First-principles data

Compound & Symmetry & Case & Theory & Result & measured \\
\hline
cadmium perrhenate & No. 164 & - & r2SCAN meta-GGA & calculated density 5.09 g/cm3; formation energy with respect to competing phases -142 meV per atom; cohesion energy 5.25 eV atom⁻¹ & CdRe2O8 (phase not stated): density = 5.99 g/cm³ \\
PuMnGe & P63/mmc & - & r2SCAN meta-GGA & calculated density 10.54 g/cm3; formation energy with respect to competing phases -42 meV per atom; cohesion energy 4.00 eV atom⁻¹; density of states at the Fermi level 1.37 per eV per atom & - \\
Ta$_2$Pd$_3$ & No. 139 & - & r2SCAN meta-GGA & calculated density 14.26 g/cm3; formation energy with respect to competing phases 110 meV per atom; cohesion energy 5.96 eV atom⁻¹; density of states at the Fermi level 0.59 per eV per atom & - \\
Sc$_2$Au$_2$Sn & No. 127 & - & r2SCAN+rVV10 & calculated density 9.96 g/cm3; formation energy with respect to competing phases 38 meV per atom; cohesion energy 4.72 eV atom⁻¹; density of states at the Fermi level 0.34 per eV per atom & - \\
NbCaN2 & R-3m & - & r2SCAN meta-GGA & calculated density 5.53 g/cm3; formation energy with respect to competing phases 18 meV per atom; cohesion energy 5.89 eV atom⁻¹; density of states at the Fermi level 0.41 per eV per atom & - \\
TiCrC2 & R-3m & - & DFT (PBEsol) & calculated density 5.76 g/cm3; formation energy with respect to competing phases 112 meV per atom; density of states at the Fermi level 0.45 per eV per atom & - \\
LaHfPd$_6$ & No. 123 & - & r2SCAN meta-GGA & calculated density 11.59 g/cm3; formation energy with respect to competing phases 5 meV per atom; cohesion energy 5.21 eV atom⁻¹; density of states at the Fermi level 0.19 per eV per atom & - \\
Ti$_3$SnC & No. 127 & spin polarisation off & r2SCAN meta-GGA & calculated density 6.02 g/cm3; cohesion energy 5.64 eV atom⁻¹; density of states at the Fermi level 0.826 per eV per atom & - \\
In$_3$Se$_4$ & No. 12 & - & r2SCAN meta-GGA & calculated density 5.66 g/cm3; formation energy with respect to competing phases 45 meV per atom; cohesion energy 3.12 eV atom⁻¹ & - \\
Ni$_2$Te$_4$I & No. 166 & - & r2SCAN+rVV10 & calculated density 7.32 g/cm3; formation energy with respect to competing phases 4 meV per atom; cohesion energy 3.27 eV atom⁻¹; density of states at the Fermi level 0.26 per eV per atom & - \\
NiIr$_3$ & No. 139 & - & r2SCAN+rVV10 & calculated density 19.83 g/cm3; formation energy with respect to competing phases 22 meV per atom; cohesion energy 6.91 eV atom⁻¹; density of states at the Fermi level 0.99 per eV per atom & - \\
Sr$_3$GeN$_3$ & No. 148 & - & r2SCAN+rVV10 & calculated density 4.79 g/cm3; formation energy with respect to competing phases 1 meV per atom; cohesion energy 4.33 eV atom⁻¹ & - \\
Nb3AlC2 & P63/mmc & - & r2SCAN+rVV10 & calculated density 6.83 g/cm3; formation energy with respect to competing phases -2 meV per atom; cohesion energy 7.24 eV atom⁻¹; density of states at the Fermi level 0.23 per eV per atom & - \\
ordered GeTe$_{0.5}$Se$_{0.5}$ & No. 160 & - & r2SCAN+rVV10 & calculated density 5.83 g/cm3; formation energy with respect to competing phases 53 meV per atom; cohesion energy 3.42 eV atom⁻¹ & - \\
Co$_4$InGe$_6$ & No. 121 & - & r2SCAN meta-GGA & calculated density 7.97 g/cm3; formation energy with respect to competing phases 56 meV per atom; cohesion energy 4.07 eV atom⁻¹; density of states at the Fermi level 0.46 per eV per atom & - \\
Cr$_2$GeO$_6$ & No. 136 & - & r2SCAN meta-GGA & calculated density 5.36 g/cm3; formation energy with respect to competing phases 32 meV per atom; cohesion energy 5.13 eV atom⁻¹ & - \\
MnZn$_5$ & No. 189 & - & r2SCAN meta-GGA & calculated density 7.45 g/cm3; formation energy with respect to competing phases 31 meV per atom; cohesion energy 1.80 eV atom⁻¹; density of states at the Fermi level 0.26 per eV per atom & - \\
Sc$_2$VAl$_3$ & No. 166 & - & r2SCAN meta-GGA & calculated density 3.38 g/cm3; formation energy with respect to competing phases -19 meV per atom; cohesion energy 4.39 eV atom⁻¹; density of states at the Fermi level 0.52 per eV per atom & - \\
Ba$_4$Mg$_3$Al$_5$ & No. 194 & - & r2SCAN+rVV10 & calculated density 3.65 g/cm3; formation energy with respect to competing phases 32 meV per atom; cohesion energy 2.97 eV atom⁻¹; density of states at the Fermi level 0.42 per eV per atom & - \\
ordered Rb$_{1.5}$K$_{0.5}$TeO$_3$ & No. 164 & - & r2SCAN meta-GGA & calculated density 4.00 g/cm3; formation energy with respect to competing phases 2 meV per atom; cohesion energy 3.67 eV atom⁻¹ & - \\
ordered Li$_2$Mg$_{0.5}$Hg$_{0.5}$ & No. 164 & - & r2SCAN meta-GGA & calculated density 3.85 g/cm3; formation energy with respect to competing phases 11 meV per atom; cohesion energy 1.61 eV atom⁻¹; density of states at the Fermi level 0.43 per eV per atom & - \\
Co$_{17}$Ge$_7$O$_{32}$ & No. 215 & - & HSE06 hybrid DFT & calculated density 5.84 g/cm3 & - \\
Sr$_2$Al$_6$O$_{11}$ & No. 58 & - & r2SCAN meta-GGA & calculated density 3.79 g/cm3; formation energy with respect to competing phases -3 meV per atom; cohesion energy 6.30 eV atom⁻¹ & - \\
Cu$_2$MgSnTe$_4$ & No. 121 & - & r2SCAN+rVV10 & calculated density 5.49 g/cm3; formation energy with respect to competing phases 28 meV per atom; cohesion energy 3.30 eV atom⁻¹ & - \\